Computed values

PBEsol run on Zn2LiNaRb2Se4 [C222] finished: shear modulus (Hill average) = 14.53 GPa, Young's modulus (Hill average) = 36.74 GPa, Poisson's ratio (Hill average) = 0.264, longitudinal speed of sound in a polycrystal = 3.238 km/s, transverse speed of sound in a polycrystal = 1.833 km/s
HISS+SOC run on Sn2Si3Ge3 [Pm] finished: energy of mixing from SnGe3 and SnSi3 in the R3m structure = 17.83 meV/atom